Q: What does DFT (LDA) give for As2Cs2Pt in #63 (remark: doubtful: it includes the strain energy of another functional's geometry)?
A: The enthalpy of formation is -0.51 eV atom⁻¹.

Q: What does DFT (LDA) give for HfO6Ti2 in #12 (remark: doubtful: it includes the strain energy of another functional's geometry)?
A: The enthalpy of formation is -3.56 eV atom⁻¹.

Task: estimate the r2SCAN+rVV10 result for AsSb in #12.
Answer: enthalpy of formation 0.01 eV atom⁻¹

Task: estimate the DFT-PBEsol result for As2AuU in #129.
Answer: enthalpy of formation -0.41 eV atom⁻¹

Task: estimate the DFT-PBEsol result for RuNi3Co3Al in R3m.
Answer: enthalpy of formation 0.01 eV atom⁻¹

Q: What does DFT-r2SCAN give for SnZr2 in #194?
A: The enthalpy of formation is -0.54 eV atom⁻¹.

Q: What does r2SCAN+rVV10 give for MnSe4Ti in #10?
A: The enthalpy of formation is -0.97 eV atom⁻¹.

Q: What does PET-OMat-S (machine-learned potential) give for PbSnTe2 in P-1 (P-1 order) (remark: doubtful: it includes the strain energy of another functional's geometry)?
A: The enthalpy of formation is -0.31 eV atom⁻¹.

Task: estimate the DFT-HSE06 result for Se6Sr3W in #12 (remark: doubtful: it includes the strain energy of another functional's geometry).
Answer: enthalpy of formation -1.20 eV atom⁻¹

Task: estimate the DFT-HSE06 result for Ba3Ti2O3S4 in P63.
Answer: enthalpy of formation -2.50 eV atom⁻¹

Task: estimate the DFT-HSE06 result for Ba2MgN6C6O6 in R-3.
Answer: enthalpy of formation -1.30 eV atom⁻¹

Task: estimate the DFT-r2SCAN result for Al3In3S2Te4 in #8 (remark: doubtful: it includes the strain energy of another functional's geometry).
Answer: enthalpy of formation -0.55 eV atom⁻¹

Q: What does BEEF-vdW give for Ag6GeIn in #69?
A: The enthalpy of formation is 0.05 eV atom⁻¹.

Task: estimate the MS2 result for Mn3SeTe3Zn in #156.
Answer: enthalpy of formation -0.31 eV atom⁻¹

Q: What does r2SCAN+rVV10 give for S3SnZn in #148 (remark: doubtful: it includes the strain energy of another functional's geometry)?
A: The enthalpy of formation is -0.66 eV atom⁻¹.

Q: What does DFT (LDA) give for Mg4IrAuIn2 in P-6m2 (remark: doubtful: it includes the strain energy of another functional's geometry)?
A: The enthalpy of formation is -0.35 eV atom⁻¹.